DFT results

(100) orthorhombic Ta2W surface (Fmmm), 8.1-Å-thick slab
functional: PBEsol
average nearest-neighbor distance: 2.643 Å
film thickness (nucleus to nucleus): 6.215 Å
minimum interatomic distance: 2.592 Å

monoclinic Ni6In2BiSb (P2), neutral indium monovacancy (V_In) (site 2 of 2), 30-atom cell, chemical potentials of the pure elements
functional: PBEsol
defect formation energy: 2.81 eV

(11-20) rhombohedral AuAg3 surface (R-3m), 5.9-Å-thick slab
functional: EAM (force field)
surface energy: 1.09 J m-2

WSSe (P-3m1), sheet, 2 layers
functional: PBE+D3(BJ)
E_vac − E_CBM: 4.22 eV

TiNbAl6 (P4/mmm)
functional: vdW-DF-C09
DOS within ~0.4 eV of E_F: 0.327 states/eV per atom

Ti3CN2 (I4/mmm), (001) surface, 6.4 Å film
functional: r2SCAN
surface energy: 1.35 J m-2

(10-10) 3R-copper indium oxide surface, 3.9-Å-thick slab
functional: PBE
average nearest-neighbor distance: 1.876 Å
film thickness (nucleus to nucleus): 2.873 Å
minimum interatomic distance: 1.735 Å

(111) cubic LiAu3 surface (Pm-3m), 9.2-Å-thick slab
functional: MS2
work function Φ: 4.64 eV

aluminum nitride, neutral oxygen interstitial defect (O_i), periodic cell with 36 atoms
functional: PBE0
computed largest spacing between adjacent energy levels near the Fermi level: 6.268 eV
computed HOMO-LUMO gap: 6.268 eV
observed: undoped AlN (P63mc): band gap 6.0 eV (direct)

(100) orthorhombic VWN2 surface (Imm2), 8.4-Å-thick slab
functional: BLYP
remark: doubtful: it includes the strain energy of another functional's geometry
surface energy: 1.96 J m-2

hexagonal boron phosphide (P6_3/mmc), atomically thin sheet, 1 ML
functional: HSE06
valence band maximum below the vacuum level: 5.42 eV

(110) orthorhombic TiCoCu2 surface (Pmmm), 6.5-Å-thick slab
functional: PBE
surface energy: 1.65 J m-2